Simulation summary

| compound | system | theory | remark | thermodynamic charge transition level ε(0/-1) referenced to the Si0.75Ge0.25 valence band maximum [eV] |
|---|---|---|---|---|
| threefold-coordinated Ge atom bonded to three Si atoms near the interface of strain-relaxed Si0.75Ge0.25(001) with SiO2 | 0.6 Å into the Si0.75Ge0.25 from interface 2 | HSE06 hybrid DFT | one site in one model; this method failed its lab check on Si and SiC | 0.70 |